transition-state theory on ωB97M-V//r²SCAN+rVV10 run on clean (110) surface of InP, reaction AlMe3 → AlMe2* + Me* (dissociative adsorption), lateral cell area of 1.47 nm² (remark: r2SCAN+rVV10 missed its lab check on barriers) finished: log10[k(100 °C)/s⁻¹], starting from the adsorbed state = 8.5, log10[k(200 °C)/s⁻¹], starting from the adsorbed state = 9.5, log10[k(300 °C)/s⁻¹], starting from the adsorbed state = 10.2, log10[k(400 °C)/s⁻¹], starting from the adsorbed state = 10.6